Simulation summary

According to DFT (PBEsol), Fe2RuOsP4 (space group Pm, monoclinic) has an energy of mixing from RuFeP2 and OsFeP2 in the Pmc21 structure of -2.442 meV/atom, a Poisson's ratio (Hill average) of 0.277, a longitudinal speed of sound in a polycrystal of 6.711 km/s, a transverse speed of sound in a polycrystal of 3.727 km/s and an elastic Debye temperature of 538.2 K.